Formula	Space group	Theory	Electron density-of-states effective mass [mₑ]	Lightest principal electron mass [mₑ]	Electron effective mass in the heaviest direction [mₑ]	Splitting between the lowest and next conduction bands at the conduction band minimum [eV]	Hole DOS mass [mₑ]	Lowest hole effective mass in any crystal direction [mₑ]
BaAl2O(BO3)2	R32	r2SCAN+rVV10	0.55	0.53	0.56	1.75	16.54	3.73
HgCd2F6	Immm	r2SCAN+rVV10	0.39	0.39	0.40	4.29	8.75	2.68
PbInF7	P-1	r2SCAN+rVV10	0.52	0.48	0.58	1.94	16.70	16.20
TiSnO4	Cmmm	r2SCAN+rVV10	0.76	0.68	0.95	1.17	1.66	1.54
Na2PbF6	P-31m	r2SCAN+rVV10	0.86	0.86	0.90	5.00	24.90	9.61
GaOCl	Pca2_1	r2SCAN+rVV10	0.46	0.37	0.62	3.11	3.80	1.92
ZnWO4	I-4	r2SCAN	2.75	2.66	3.39	0.23	28.27	12.51
LiGaSnO4	P4_122	r2SCAN+rVV10	0.35	0.35	0.36	2.51	15.72	4.25
TiGeSi2O8	P-4m2	r2SCAN+rVV10	3.27	2.33	20.2	0.49	5.56	3.53
RbInCl2F2	P4/mmm	r2SCAN+rVV10	0.43	0.29	0.53	3.03	1.79	0.71
GaCl2	Pnna	r2SCAN+rVV10	0.94	0.79	1.29	0.33	5.09	1.32
ScWReO8	P3m1	r2SCAN	4.81	1.90	19.69	0.00	17.44	6.23
Li2PbF6	P-31m	r2SCAN+rVV10	0.89	0.88	0.94	5.00	14.80	4.62
Na2TeBr6	R-3	r2SCAN	4.89	1.16	3.16	0.29	10.81	5.56
Be2InF7	P2_1	r2SCAN+rVV10	0.78	0.73	0.89	1.43	22.38	18.14
CaAs2O6	P-31m	r2SCAN+rVV10	0.48	0.43	0.66	1.70	17.35	3.51
LiInGeO4	P4_122	r2SCAN+rVV10	0.33	0.33	0.34	1.78	9.25	3.21
ZrSnO4	P2/c	r2SCAN+rVV10	1.49	0.67	1.56	0.74	4.39	2.24
Ca2CdBr6	R-3	r2SCAN	0.58	0.57	0.77	2.16	2.61	0.75
Pb2MgTeO6	Fm-3m	r2SCAN+rVV10	0.50	0.50	0.50	3.89	2.26	0.85
ScInF6	P2/c	r2SCAN+rVV10	0.67	0.64	0.71	1.16	11.82	8.49
InBr2F	C2/m	r2SCAN+rVV10	0.49	0.44	0.57	1.09	3.74	1.18
cubic PbZrO3	Pm-3m	r2SCAN+rVV10	0.63	0.30	0.30	1.47	8.30	1.61
YGaF6	R-3	r2SCAN+rVV10	0.58	0.57	0.60	1.71	21.62	7.68
scheelite CaWO4	-	r2SCAN	3.90	3.31	6.28	0.45	6.33	2.23
ordered In0.5Al0.5F3	R-3	r2SCAN+rVV10	0.60	0.57	0.62	5.00	13.07	6.20
HgThV2O8	I-4m2	r2SCAN+rVV10	1.58	1.01	2.15	0.46	17.13	7.14
PbCu2GeS4	P3_121	r2SCAN+rVV10	2.88	1.25	1.43	0.04	1.41	0.77
YBiCl6	R3	r2SCAN+rVV10	6.03	4.41	15.66	0.51	14.10	6.03
Be3Ga7AlI16	P1	r2SCAN+rVV10	0.65	0.41	1.17	0.09	1.97	1.03
PbIF	P4/nmm	r2SCAN	0.39	0.33	0.57	1.72	0.79	0.81
TlScF6	R-3	r2SCAN	0.94	0.92	1.01	3.28	15.31	7.94